Simulation summary

Crystal; Symmetry; Case; Functional; Result
Pt2Pd2Ni5; C2/m, monoclinic; (001) surface, t_film = 11.0 Å; DFT-r2SCAN; "density of states within about 0.2 eV of the Fermi level 0.968 states/eV per atom; spin polarisation near the Fermi level -68.70 %; largest spin moment on one atom 1.041 μB"
Ti2Ir; I4/mmm, tetragonal; -; mTASK; "density of states within about 0.2 eV of the Fermi level 0.361 states/eV per atom; mean Fermi velocity 5.078 10⁵ m/s"